## zinc-blende SiC(1 1 0), hydrogen-terminated film, 6.2 Å thick
PBEsol results
calculated Eg: 2.33 eV
observed: bulk SiC (3C, F-43m): band gap = 2.2 eV (bulk)